DFT results

Cu2NiO3 (C2/m)
functional: r2SCAN+U
bulk elastic modulus: 159 GPa

NbFeNiAs (Pmm2, orthorhombic)
functional: r2SCAN+rVV10
formation energy: -0.36 eV/atom

RbCeHgO3 (Pmmn, orthorhombic)
functional: r2SCAN
remark: the magnetic order is undecided
magnetic moment: 0.00 μ_B/atom

Y2Co3Ru (R-3m, rhombohedral), ISPIN = 1
functional: r2SCAN
G: 44.3 GPa
Young's modulus: 121 GPa